Computed values

| Formula | System | Theory | Remark | Harmonic wavenumber [cm-1] |
|---|---|---|---|---|
| SiO2(101) (α-cristobalite, 4.9 single silanols/nm²) | band of the O-H stretch of hydrogen-bonded OH bonded to Hf and Si (one mode per cell) at the reacting site after the step O-H* + HfI4 → O-HfI3* + HI, in-plane cell area of 1.6 nm² | HSE06-D3(BJ) | such values missed their lab check in r2SCAN+rVV10; the product may have lower forms | 3607 |
| a-Si3N4 with NH2 and NH surface densities of 4.3 and 4.3 nm⁻² | band of the N-H stretch of weakly hydrogen-bonded NH bonded to two Si (one mode per cell) at the reacting site after the step N-H* + Hf(NMe2)4 → N-Hf(NMe2)3* + HNMe2, in-plane cell area of 1.2 nm² | DFT (PBEsol) | such values missed their lab check in r2SCAN+rVV10; one small patch, and a learned potential made the glass; the product may have lower forms | 3493 |